We ran r2SCAN+rVV10 on a short-circuited Ag(111)/Hf0.5Zr0.5O2(001)/Ag(111) capacitor with a polar Pca2_1 film (8 cation planes thick, ordered alloy, fcc Ag strained to fit the film, abrupt single-domain model, polarization counted from cubic fluorite, polarized from bottom to top, with one O moved from the film's outermost layer into the electrode at the bottom interface, one per 79 Å², neutral cell, planes counted from the interface that the polarization points away from) (remark: not checked against measurements) and found that its defect-induced band shift relative to the Fermi level in cation plane 1 is -0.22 eV, its defect-induced band shift relative to the Fermi level in cation plane 2 is -0.06 eV, its defect-induced band shift relative to the Fermi level in cation plane 3 is -0.02 eV, its defect-induced band shift relative to the Fermi level in cation plane 4 is 0.00 eV, its defect-induced band shift relative to the Fermi level in cation plane 5 is 0.01 eV and its defect-induced band shift relative to the Fermi level in cation plane 6 is 0.02 eV. We ran r2SCAN+rVV10 on a shorted capacitor of polar (Pca21) HfO2 (001) between IrAl(110) electrodes (8 cation planes thick, CsCl-type IrAl strained to fit the film, abrupt single-domain model, polarization counted from cubic fluorite, polarized from bottom to top, with one O moved from the film's outermost layer into the electrode at the bottom interface, one per 79 Å², neutral cell, planes counted from the interface that the polarization points away from) (remark: not checked against measurements) and found that its defect-induced band shift relative to the Fermi level in cation plane 1 is -0.15 eV, its defect-induced band shift relative to the Fermi level in cation plane 2 is -0.15 eV, its defect-induced band shift relative to the Fermi level in cation plane 3 is -0.11 eV, its defect-induced band shift relative to the Fermi level in cation plane 4 is -0.08 eV, its defect-induced band shift relative to the Fermi level in cation plane 5 is -0.06 eV and its defect-induced band shift relative to the Fermi level in cation plane 6 is -0.03 eV.